Simulation summary

Task: estimate the HISS result for a Ga dangling bond back-bonded to three N atoms near the interface of SiO₂ on the polar faces of GaN (0.7 Å into the GaN from interface 1, the Ga face, (0001), of GaN against SiO2, total charge 0, reaction: among the atoms of Ga-F + H2O, a step that breaks Ga-F, Ga-O and Ga-O and forms Ga-O, Ga-O and Ga-F) (remark: one path at one site in one model; not checked against measurements).
Answer: E_rel of the initial state (ref. charge-neutral passivated site alone and free H₂O) -0.09 eV and final-state energy minus the summed energies of the separate neutral passivated site and gas-phase H₂O molecule -1.59 eV